Formula, Space group, Case, Functional, Electronic density of states near the Fermi level (within about 0.2 eV) [states/eV per atom]
rhombohedral HfTa2NbC4, R3m, -, v2-sregTM, 0.290
monoclinic TaSn4S5Se5, Cm, "nanosheet, 2 layers thick", r²SCAN+D3(BJ), 0.111